Simulation summary

- triclinic VMoB2 (P-1, no. 2): r²SCAN electronic DOS in a window of about ±0.4 eV centered on the Fermi energy 0.434 states/eV per atom, energy difference ΔE with respect to the Amm2 ordered configuration 17.35 meV atom⁻¹
- tetragonal Mg2HgZn2Te5 (I-4m2, no. 119): PET-MAD-S 1.6+D3(BJ) (machine-learned potential) formation energy from the elements -0.68 eV/atom
- tetragonal Ba3CaSe4 (P4/mmm, no. 123): PET-OMat-S (machine-learned potential) elastic stiffness c44 16.38 GPa, ν_VRH 0.251, longitudinal wave velocity of the polycrystalline aggregate 3.819 km/s, transverse sound velocity vt of the polycrystalline aggregate 2.202 km/s, Debye characteristic temperature from elastic data 222.5 K
- orthorhombic CoPd (Pmma, no. 51), biaxial ε∥ = +1.5%, (001) plane: rMS-RPBEl magnetic moment 1.16 μB per atom [experiment: unstrained CoPd (phase not stated): saturation moment per atom = 1.16 μB]
- Ag2Se (Pn-3m): r²SCAN mass density 5.440 g/cm3, mean NN distance 2.445 Å, lattice parameter a 5.645 Å, Ag-site bond length averaged over the 2 nearest neighbours 2.445 Å [experiment: Ag2Se (P212121): density = 8 g/cm³]
- trigonal Hf6N6TeS2 (P-31m, no. 162): HSEsol calculated Eg^dir 1.291 eV
- Ti2CoCuAl4 (R-3m), +1% biaxial strain in the (11-20) plane, other dimensions held: r²SCAN electronic DOS in a window of about ±0.2 eV centered on the Fermi energy 0.762 states/eV per atom, ΔE vs. the undeformed cell 2.249 meV atom⁻¹, mean in-plane stress σ∥ (positive = tensile) 2.624 GPa
- tetragonal Tl2NbBr2I4 (I4/mmm, no. 139): HSE06 (remark: doubtful: a missing or small moment may come from starting with too little spin, or none) electronic DOS in a window of about ±0.2 eV centered on the Fermi energy 0.456 states/eV per atom
- tetragonal La2Ni4InSi3 (P-4m2, no. 115): WC electronic DOS in a window of about ±0.2 eV centered on the Fermi energy 0.711 states/eV per atom
- orthorhombic Mn5B6 (Cmmm, no. 65), ferromagnetic order: PBEsol+SOC electronic DOS in a window of about ±0.4 eV centered on the Fermi energy 0.601 states/eV per atom, largest absolute orbital contribution to an atom's magnetic moment 0.018 μB
- orthorhombic Ba2Ni3P3 (Immm, no. 71): MACE-MPA-0 (machine-learned potential) bulk elastic modulus 57 GPa
- orthorhombic Nb3Ta2W3 (Immm, no. 71): PBEsol electronic DOS in a window of about ±0.2 eV centered on the Fermi energy 0.823 states/eV per atom, modulus of rigidity (Hill average) 69.16 GPa, Hill Young's modulus EH 188.9 GPa, ν_VRH 0.366, longitudinal wave velocity of the polycrystalline aggregate 4.703 km/s, transverse sound velocity vt of the polycrystalline aggregate 2.164 km/s
- trigonal RuAg3Co2 (P3m1, no. 156): PET-OMat-S (machine-learned potential) (remark: without LO-TO splitting) highest Γ-point phonon frequency 254 cm^-1
- triclinic NbPtS2TeSe (P1, no. 1), 60% unlike-species pairs, P1 ordering: rev-vdW-DF2 electronic DOS in a window of about ±0.4 eV centered on the Fermi energy 0.506 states/eV per atom, energy relative to the P1 ordering with 80% unlike pairs 1.431 meV atom⁻¹
- monoclinic Re2MoTe6 (C2/m, no. 12): r2SCAN+rVV10 Re-site bond length averaged over the 8 nearest neighbours 2.816 Å
- trigonal YLuAl2O6 (P-3m1, no. 164), -1% axial strain in the [1-100] direction: r²SCAN hole effective mass mh* harmonically averaged over directions 1.282 m0, ΔE vs. the undeformed cell 0.773 meV atom⁻¹, uniaxial stress σ (positive in tension) -1.886 GPa
- KMn2Cl7 (Cmmm): HSE06 (remark: not the ground state) volume 29.1 Å3/atom
- triclinic Sn2S3Se (P-1, no. 2): rev-vdW-DF2 hole effective mass mh* harmonically averaged over directions 1.625 m0
- trigonal W3VS3Se5 (P3m1, no. 156): GAM magnetic moment 0.07 μB per atom
- L21 NbCo2Al: RPA@PBEsol (remark: doubtful: it includes the strain energy of another functional's geometry) formation energy from the elements -0.38 eV/atom
- SrCu2SnSb2 (P-3m1): LDA bulk elastic modulus 62 GPa
- trigonal MgZn5S4Se2 (P3m1, no. 156), under an applied pressure of 1 GPa: AK13 hole effective mass mh* harmonically averaged over directions 0.604 m0
- orthorhombic Ga4BPAs4 (Imm2, no. 44), biaxial ε∥ = +1%, (100) plane: HSE06 calculated E_gap 1.03 eV
- PbBi2Te2Se2 (P2/m), +3% uniaxial strain along [100]: HSE06 calculated E_gap 0.78 eV
- orthorhombic BePb3S3Se (Pmmm, no. 47): HSE06 (remark: doubtful: it includes the strain energy of another functional's geometry) formation energy from the elements -0.33 eV/atom
- tetragonal Ba4Zr3TiO12 (P4/mmm, no. 123), under an applied pressure of 4 GPa: PBEsol volume 13.8 Å3/atom
- Ru6Al2GaB6 (C2/m): PBEsol mass density 8.419 g/cm3, mean NN distance 2.125 Å, lattice parameter a 6.300 Å, cell length b 12.80 Å, cell parameter along the c axis 4.044 Å, conventional unit-cell parameter β 106.0 degrees
- hexagonal FeCd2Al3Ga3 (P-62m, no. 189): PBEsol volume 17.0 Å3/atom
- cubic Mg6SnSiNF (F-43m, no. 216): PBEsol (remark: without LO-TO splitting) highest Γ-point phonon frequency 528 cm^-1
- hexagonal SnGe (P63/mmc, no. 194): PET-OMAD-S (machine-learned potential) total-energy difference E − E_Amm2 32.73 meV atom⁻¹
- rhombohedral TaNb2W4Mo (R-3m, no. 166): r²SCAN volume 16.5 Å3/atom
- tetragonal Ba2Pb4TiO8 (I4/mmm, no. 139): MACE-MPA-0 (machine-learned potential) lowest q = 0 optical phonon frequency ν_opt (minus sign if imaginary) -215.4 cm^-1